First-principles data

initially bare Ag(100), after adsorbing 18.1 O per nm², removal of one surface atom as AgO(g), 1.33 nm² cell
functional: RPBE//r2SCAN+rVV10
remark: not checked against measurements; a rebuilt layer, which a real surface needn't reach; an upper bound; the slab may be too thin
removal energy at the easiest site found, with any ligands taken from the surface: 2.02 eV